Computed values

NiCr$_{2}$Te$_{4}$ (space group Fd$\bar{3}$m) by r2SCAN -> compression modulus 59 GPa
Cd4ZnSe5 (space group R3m) by r2SCAN+rVV10 -> compression modulus 56 GPa